First-principles data

formula & symmetry & system & method & result \\
\hline
Be$_3$Cd$_3$S$_5$Se & P3m1 & - & PET-OMAD-S (machine-learned potential) & formation energy -0.70 eV/atom \\
Ti$_4$Si$_3$GeS$_4$ & I$\bar{4}$2m & - & OFR2 & volume 14.9 Å³/atom \\
Ga2SSe2 & Imm2 & - & PBEsol+D3 & calculated band gap 1.22 eV \\
Cr$_2$Mn$_3$Al & P4/mmm & - & rSCAN & density of states within about 0.2 eV of the Fermi level 0.511 states/eV per atom \\
Sc$_3$ZnC & P6$_3$/m & - & HISS & density of states within about 0.2 eV of the Fermi level 0.529 states/eV per atom \\
Ti$_2$VC$_3$ & Immm & - & HSE06 hybrid DFT & calculated band gap 0.00 eV \\
Hf3NbGa2N2 & P3m1 & - & r2SCAN meta-GGA & volume 15.1 Å³/atom \\
ilmenite lithium metaniobate & - & (11$\bar{2}$0) biaxial strain, ε = +2% & r2SCAN meta-GGA & energy relative to the unstrained cell 4.132 meV/atom; mean in-plane stress, positive in tension 2.854 GPa \\